Computed values

When iodine at the sulfur position (site 2 of 3) in a sheet of VMoS$_{3}$Se (8.33% I doping) is calculated with MGGAC, the electronic density of states near the Fermi level (within about 0.4 eV) is 0.433 states/eV per atom.

When selenium at the arsenic position in trigonal AlIn$_{2}$N$_{2}$As in P3m1, trigonal (on 1 of 4 sublattice sites) is calculated with DFT (LDA), the electronic density of states near the Fermi level (within about 0.4 eV) is 0.074 states/eV per atom.

We ran MGGAC on a neutral rhodium-on-yttrium antisite defect in trigonal Ga$_{6}$RhY$_{2}$ in P$\bar{3}$, trigonal (simulation box of 27 atoms) and found that its electronic density of states near the Fermi level (within about 0.4 eV) is 0.430 states/eV per atom.

We ran AM05 on C15 Cr$_{2}$Ti and found that its electronic density of states near the Fermi level (within about 0.4 eV) is 0.690 states/eV per atom.